Sn2S3Te (P3m1) was studied in LDA (VWN), where its density of states within about 0.2 eV of the Fermi level equals 0.265 states/eV per atom. Within HSE06, tetragonal Ga2Al4IrCe (P4/mmm) is found to have a density of states within about 0.2 eV of the Fermi level of 0.352 states/eV per atom. Within LDA, tetragonal ZnSnPbS3 (I4mm) is found to have a density of states within about 0.2 eV of the Fermi level of 0.101 states/eV per atom. Within HISS, Au5Zn4Ge (P4/mmm) (at 4 GPa) is found to have a density of states within about 0.2 eV of the Fermi level of 0.183 states/eV per atom. Rb2CoF6 (Fm-3m) was studied in PBEsol, where its density of states within about 0.2 eV of the Fermi level equals 0.898 states/eV per atom, its spin polarisation near the Fermi level equals -100 % and its largest spin moment on one atom equals 0.778 μB. rhombohedral Ge3Pb4C3 (R3m) was studied in r2SCAN, where its density of states within about 0.2 eV of the Fermi level equals 0.344 states/eV per atom. Within r2SCAN, cubic In3Ca (Pm-3m) (remark: doubtful) is found to have a density of states within about 0.2 eV of the Fermi level of 0.448 states/eV per atom and a mean Fermi velocity of 8.728 10⁵ m/s. W3Au (Pm-3n) (-1.6% uniaxial strain along [111]) was studied in AM05 (remark: doubtful), where its density of states within about 0.2 eV of the Fermi level equals 0.606 states/eV per atom and its energy relative to the unstrained cell equals 1.532 meV/atom.